{"formula": "monoclinic HfO2", "sg": "#14", "case": "point defect As_O, oxygen site having 4 hafnium neighbours, mean distance 2.20 Å, excess of spin-up over spin-down worth 0 μB at charge +3 and 1 μB at charge +2, charge +2 relaxed to a metastable form", "xc": "HISS", "remark": "it has rearranged away from the named sites; one charge is never the lowest (negative U); such values missed their lab check", "vertical transition energy for radiative electron capture, initial charge state +3 [eV]": 0.50, "vertical defect-to-conduction-band transition energy, initial charge +2 [eV]": 4.29}
{"formula": "beta-Si3N4", "case": "point defect Ir_Si, total spin moment of 0 μB in the +1 charge state and 1 μB in the 0 charge state", "xc": "HISS + one-dimensional multiphonon theory with HSE06 coupling", "remark": "depends on where the coupling is taken; such values missed their lab check badly, and real capture can be far faster", "direct multiphonon hole capture cross-section at 300 K, charge state 0 [cm²]": 8.6e-19}
{"formula": "SiClI_ads → SiI_ads + Cl_ads on silicon-terminated TiSi2(111) with the C54 structure", "xc": "RPBE//rev-vdW-DF2", "remark": "no saddle was found on the path", "E_max(proposed path) − E(adsorbed reactant) [eV]": 0.70}
{"formula": "2H-WS2", "case": "point defect Zn_i", "xc": "DFT-HSE06", "shortest Zn–S bond length, q = 0 [Å]": 2.47}
{"formula": "ZrO2(-111) (monoclinic, hydroxylated, bridging OH at 4.5 nm⁻²)", "case": "surface Zr atom (bonded to 6 O, and to O of the adsorbate; 1.5 Å below the adsorbate-free surface's top heavy atom) beside intact adsorbed acetic acid, adsorption density 0.75 nm⁻²", "xc": "r2SCAN+rVV10", "remark": "at best metastable, as a reacted form is lower; a bond of the surface opens", "distance from Zr to its nearest bonded O neighbour [Å]": 2.09, "d_max(Zr–O) [Å]": 2.28, "Zr–O bond length to the adsorbate [Å]": 2.22}
{"formula": "alpha-quartz SiO2", "case": "F_O–V_O complex, most stable geometry for each charge state", "xc": "DD-r2SCAN", "remark": "the supercell may bias an open shell's anisotropy; not checked against measurements", "lowest eigenvalue of the elastic dipole tensor in charge state 0 (positive for lattice expansion) [eV]": -7.5, "median of the three elastic dipole tensor eigenvalues for the defect with charge 0 (positive when the crystal tends to expand) [eV]": -0.1, "elastic dipole tensor, max. principal value (q = 0, > 0 for expansion) [eV]": 7.5}
{"formula": "(0001) surface of fluorinated α-Al2O3, 15.3 F atoms/nm²", "case": "ligand transfer F* + Sn(acac)2 → acac* + SnF(acac), which hands acac to a top Al atom (originally bonded to 3 O and 3 F), 1.37 nm² slab cell", "xc": "RPBE//r2SCAN+rVV10", "remark": "not checked against measurements", "energy of adsorption before the reaction step (negative if bound) [eV]": 0.42, "reaction energy from the separated reactants to the separated products [eV]": 1.87}
{"formula": "bare Mo(110) surface versus an amorphous Si3N4 surface with 4.3 NH2 per nm² and 4.3 NH per nm²", "case": "initial uptake of bis(tert-butylimido)bis(dimethylamido)molybdenum after the inhibitor (dimethylamino)trimethylsilane (100 Pa; a layer with a one-molecule gap in each cell wherever it stays), gas-phase precursor at a pressure of 10 Pa", "xc": "transition-state theory on optB88-vdW//r2SCAN+rVV10 (no better than guessing on published processes)", "remark": "r2SCAN+rVV10 missed its lab check on sticking probabilities; first steps on ideal surfaces, not a film's selectivity; one patch of a glass that a learned potential made; the slab has a lower form; this approach missed its lab check on selectivity; uptake on Mo(110) may be too high", "lg of the substrate-to-substrate uptake rate ratio, Mo(110) divided by Si3N4, T = 150 °C": 2.8, "lg of the substrate-to-substrate uptake rate ratio, Mo(110) divided by Si3N4, T = 250 °C": 4.0, "lg of the substrate-to-substrate uptake rate ratio, Mo(110) divided by Si3N4, T = 350 °C": 4.8}
{"formula": "a-InZnO (In:Zn = 1:1)", "case": "O atom (bonded to 2 In and 2 Zn; 2.69 Å from the defect) at an O vacancy holding one H (charge -1; as H on metal; the missing O was bonded to 4 In; nearest metals In at 1.9 Å, In at 2.1 Å, In at 2.3 Å, In at 2.6 Å and Zn at 3.1 Å)", "xc": "DFT-r2SCAN", "remark": "not checked against measurements; a learned potential made the glass; it may ionize in a larger cell; metals trap two of the electrons, and in HSE06 such forms are almost never as stable as charge +1; without the cell's charged background, about 0.2 eV higher per unit of positive charge; with the core hole its sign may differ", "O 1s binding energy shift without final-state effects, relative to the O average in the defect-free film [eV]": 0.21, "defect-induced initial-state shift in the O 1s binding energy of the same atom [eV]": -0.21}
{"formula": "vicinal 4H-SiC(000-1) surface with bilayer steps and H termination", "case": "reaction CH4(g) + H* → CH3* + H2(g) (exchange with a surface group; the two bonds swap partners) at a surface Si atom at a step's edge, in-plane supercell area 2.62 nm²", "xc": "HSE06-D3(BJ)//r2SCAN+rVV10", "remark": "not checked against measurements", "transition-state energy relative to the adsorbed state [eV]": 3.59, "ETS − E(separated reactants) [eV]": 3.40, "barrier for the back reaction of the adsorbed products [eV]": 3.09, "ΔE‡_overall, largest rise from any state to a subsequent one, desorption step included [eV]": 3.59}
{"formula": "V2CAs", "sg": "P63/mmc", "case": "r2SCAN structure", "xc": "PBEsol + Boltzmann transport with a constant relaxation time", "remark": "the same calculation in r2SCAN missed its lab check on Hall coefficients for a constant mean free path", "initial slope dρ_H/dB of the ordinary Hall resistivity for B ∥ a at 295 K (negative if electron-like) [×10⁻¹⁰ m³/C]": -1.77, "low-field ordinary Hall coeff. (295 K, B ∥ c, n-type negative) [×10⁻¹⁰ m³/C]": -2.35, "orientation-averaged normal Hall coefficient at 295 K (low field, negative for n-type conduction) [×10⁻¹⁰ m³/C]": -1.97}
{"formula": "reaction CCHCHC* → CHCHC* + C* on Mo/Si-terminated tetragonal MoSi2(110)", "xc": "optB88-vdW//rev-vdW-DF2", "remark": "the same calculation in rev-vdW-DF2 missed its lab check; the surface itself rearranges; a much lower path may exist", "transition-state energy relative to the adsorbed reactant [eV]": 1.86}
{"formula": "copper interstitial in amorphous Y2Si2O7", "case": "q = -1, midgap Fermi level, mean over the most stable site in each supercell", "xc": "r2SCAN+rVV10 on r2SCAN geometries", "remark": "not checked against measurements; a learned potential made the glass; the glass settled further in some cells", "solution energy with bulk copper as the reference state [eV]": 3.20, "solution energy relative to an isolated Cu atom [eV]": -0.94}
{"formula": "o-phase Hf0.5Zr0.5O2(100) on an amorphous SiO2 layer", "case": "Zr atom (bonded to 7 O at 1.97 to 2.54 Å; 2.2 Å from the defect's centre; 1.3 Å into the orthorhombic Hf0.5Zr0.5O2 from the interface) at an O vacancy (charge +2; 0.4 Å into the orthorhombic Hf0.5Zr0.5O2 from the interface) in a stack", "xc": "r2SCAN ΔSCF on HSE06 geometries", "remark": "atoms' shifts narrowly missed their lab check; one small model of the interface; the alloy is an ordered stand-in; atoms move off their sites", "core-level Zr 3d binding-energy shift (relative to the mean line inside the orthorhombic Hf0.5Zr0.5O2 without the defect) [eV]": 0.11}
{"formula": "Si(111) with a full top-site H termination (one H per top Si atom) after adsorbing 10.4 H per nm²", "case": "reaction H(g) → H(surface), 1.15 nm² slab cell", "xc": "RPBE//r2SCAN+rVV10", "remark": "r2SCAN+rVV10 missed its lab check on metals; a rebuilt layer, which a real surface needn't reach", "average ΔE of reaction over the coverage range from zero to the present coverage [eV]": -2.19}
{"formula": "cubic Ni3Si", "sg": "#221", "case": "off-center O on the Ni site", "xc": "DFT-r2SCAN", "remark": "not checked against measurements", "formation energy relative to the most stable O site in the extreme Ni-rich limit, where a native defect has zero formation energy [eV]": 0.33, "formation energy relative to the most stable O site in the extreme Si-rich limit, where a native defect has zero formation energy [eV]": 0.00, "relative formation energy of O (most stable site = 0) at chemical potentials midway between the two limits [eV]": 0.07}